* V5Se2S2 (space group C2/m): LDA (remark: doubtful: it includes the strain energy of another functional's geometry) formation energy per atom -0.95 eV/atom
* CdHgZn6Te8 (space group Cm): MACE-MPA-0 (machine-learned potential) formation energy per atom -0.44 eV/atom
* K2Li2RhO4 (space group C2/m): optB88-vdW (remark: doubtful: it includes the strain energy of another functional's geometry) formation energy per atom -1.68 eV/atom
* WNi3Zn2 (space group P4/mmm): r2SCAN+rVV10 formation energy per atom -0.15 eV/atom
* CGeSi3 (space group Imm2): HSE06 (remark: doubtful: it includes the strain energy of another functional's geometry) formation energy per atom 0.19 eV/atom
* TaWCo3 (space group Cc): mBEEF (remark: doubtful: it includes the strain energy of another functional's geometry) formation energy per atom 0.02 eV/atom
* DyCd2 (space group P6/mmm): MACE-MPA-0 (machine-learned potential) formation energy per atom -0.33 eV/atom
* Ti2Ni (space group Fd-3m): AM05 (remark: doubtful: it includes the strain energy of another functional's geometry) formation energy per atom -0.27 eV/atom; vs experimental value: formation enthalpy = -20 kcal/mol (298 K)
* LaCoRhPt3 (space group Imma): PBEsol (remark: not the ground state) formation energy per atom -0.52 eV/atom
* CdHg3Se2S2 (space group Cmm2): r2SCAN+D4 (remark: doubtful: it includes the strain energy of another functional's geometry) formation energy per atom -0.36 eV/atom
* HfS2Br2 (space group C2/m): r2SCAN+D3(BJ) formation energy per atom -1.50 eV/atom
* BaSr2Ga2Si2 (space group Immm): PET-OMat-S (machine-learned potential) formation energy per atom -0.46 eV/atom